formula & system & theory & remark & result \\
\hline
substitutional N at the O site in amorphous InGaZnO$_4$ & at an O site originally bonded to Ga at 1.88 Å, Zn at 2.06 Å, Ga at 2.15 Å, In at 2.18 Å, Fermi level at the conduction band minimum, against ½N2 and ½O2 & DFT-r2SCAN & a learned potential made the glass; not checked against measurements, and a related check on crystals missed; one site in one model; may include the glass's own relaxation; includes a lasting rearrangement of the glass & formation energy (charge +1) 5.39 eV \\
amorphous SiO$_2$ surface with an OH density of 4.1 nm⁻² & reaction benzaldehyde → C7H6O* (in which the surface's O-Si bond parts), simulation cell cross-section 1.45 nm² & optB88-vdW//r²SCAN+rVV10 & not checked against measurements; one patch of a glass that a learned potential made; the slab has a lower form & reaction energy (from the separated reactants to the adsorbed products) -1.41 eV \\
clean α-Al$_2$O$_3$(0001) surface & surface O atom (bonded to 5 Al; 2.2 Å below the adsorbate-free surface's top heavy atom; one of 3 alike) beside the adsorbed product of the step SiMe3(NMe2) → SiMe3* + NMe2*, coverage 0.73 × 10¹⁴ cm⁻² & PBEsol ΔSCF on r²SCAN+rVV10 geometries & its lab check passed, but had no case like this; the product may have lower forms & core-level O 1s binding energy (from the vacuum level of the adsorbate-free surface, calibrated to one measured line) 535.90 eV; core-level O 1s binding-energy shift (relative to the substrate's own line) 0.44 eV \\
amorphous HfO$_2$ surface with an OH density of 6.7 nm⁻² & reaction Hf(NMe2)4 → HfC8H24N4(H)* (in which the surface's O-H bond parts, with what it took from the surface in brackets; Hf(NMe2)4 = tetrakis(dimethylamido)hafnium) at a full inhibitor layer of trimethoxy(propyl)silane (bound by Si(nPr)(OMe)3 + H* → SiC5H13O2* + CH4O; 2.5 per nm²), simulation cell cross-section 1.19 nm² & rev-vdW-DF2//r²SCAN+rVV10 & not checked against measurements; one patch of a glass that a learned potential made & reaction energy (from the separated reactants to the adsorbed products) 0.19 eV \\